First-principles data

| formula | system | method | remark | log10 of the defect diffusivity in cm²/s, charge +1, 100 °C | log10 of the defect diffusivity in cm²/s, charge +1, 200 °C | log10 of the defect diffusivity in cm²/s, charge +1, 300 °C | log10 of the defect diffusivity in cm²/s, charge +1, 400 °C |
|---|---|---|---|---|---|---|---|
| interstitial H in amorphous InGaZnO4 of low density (4.75 g/cm³) | 168-atom sample no. 7 | HSE06 + transition-state theory with r²SCAN prefactors | a learned potential made the glass; the activation energy is too high, to judge by measurements | -22.6 | -18.0 | -15.0 | -12.9 |